First-principles data

When a neutral Al-site vacancy (V(Al)) (site 2 of 10) in CoAl₅ in No. 156 (48-atom cell) is calculated with r²SCAN, the mean outward relaxation of the nearest neighbours around the defect is -0.172 Å and the max. displacement of host atoms is 0.211 Å.

We ran optB88-vdW on a (100)-oriented MgHfZn surface in No. 129 (4.8 Å film) and found that its E_vac − E_F is 3.64 eV.